{"compound": "methylated amorphous SiO2 with 2.8 Si-CH3/nm² and 1.4 OH/nm² (model of SiOCH)", "system": "reaction O-H* + SiH3(NSi2H6) → O-SiH3* + disilazane, 1.45 nm² supercell", "method": "ωB97M-V//r2SCAN+rVV10 with a CCSD(T) cluster correction", "remark": "r2SCAN+rVV10 missed its lab check on barriers; one patch of a glass that a learned potential made; the slab may have a lower form", "ΔE‡ relative to the separated reactants [eV]": 0.51}